DFT results

bare, distorted (100) surface of cubic TaN, surface Ta atom (bonded to H and 5 N; 0.7 Å below the adsorbate-free surface's top heavy atom; one of 2 alike) beside intact adsorbed B2H6, coverage 0.65 × 10¹⁴ cm⁻² by RPBE ΔSCF on r2SCAN+rVV10 geometries (remark: its lab check passed, but had no case like this; the thin slab distorts; the surface is metastable, as it has a lower form; the slab is probably too thin, so it may be 0.4 eV off; at best metastable, as a reacted form is lower) -> binding energy offset of the tantalum 4f7/2 photoemission peak from the substrate's own peak -0.20 eV
hydroxylated (0001) surface of α-Al2O3 with a bridging OH density of 15.3 nm⁻², Ta atom (in C12H29N3Ta; bonded to 3 N, and to 3 O of the surface) of the adsorbed product of the step O-H* + Ta(NtBu)(NEt2)3 → O-Ta(NtBu)(NEt2)2* + HNEt2, coverage 0.73 × 10¹⁴ cm⁻² by HSE06 ΔSCF on r2SCAN+rVV10 geometries (remark: not checked against measurements; the product may have lower forms; less sure for a transition metal in a compound) -> core-level Ta 4f7/2 binding-energy shift (relative to Ta bonded to 4 N in gaseous Ta(NtBu)(NEt2)3) -0.51 eV